According to PBEsol, Na4Mn4PAs3 [Pmm2] (no spin) has a mean density of states in a window of roughly ±0.4 eV centred on E_F of 0.959 states/eV per atom and an energy relative to the FM-initialized state of 173.5 meV per Mn atom.
At the r2SCAN level, ordered In0.5Ga0.5S0.5Te0.5 [Fmmm] shows a longest Ga–X distance (X = first-shell neighbor) of 4.004 Å.